DFT results

- NdIrGe (Pnma): r2SCAN modulus of elasticity in shear 41 GPa, elastic modulus (E) 112 GPa
- Sc4PdZn3 (P4/mmm, tetragonal): r2SCAN modulus of elasticity in shear 47 GPa, elastic modulus (E) 121 GPa
- elpasolite K2NaCuF6: r2SCAN+U modulus of elasticity in shear 31 GPa, elastic modulus (E) 78 GPa
- Mg14GaBi (P-6m2): r2SCAN modulus of elasticity in shear 18 GPa, elastic modulus (E) 47 GPa
- YGa2S4 (R-3m, rhombohedral): r2SCAN+rVV10 modulus of elasticity in shear 14 GPa, elastic modulus (E) 37 GPa
- Mg5Pd10Si16 (F-43m, cubic): r2SCAN modulus of elasticity in shear 66 GPa, elastic modulus (E) 168 GPa
- brownmillerite Sr2ScGaO5: r2SCAN+rVV10 modulus of elasticity in shear 64 GPa, elastic modulus (E) 164 GPa
- Na2AuAs (Cmcm, orthorhombic): r2SCAN modulus of elasticity in shear 18 GPa, elastic modulus (E) 45 GPa